Calculated properties

Al3Ir3TiHf2Mg3 (Imm2), under biaxial strain of +0.75% in the (001) plane; GGA-PBEsol; lowest optical phonon at the zone centre (negative if imaginary): 77.60 cm⁻¹
CaMgAu2 intermetallic (P4/mmm); GGA-PBEsol; lowest optical phonon at the zone centre (negative if imaginary): 62.90 cm⁻¹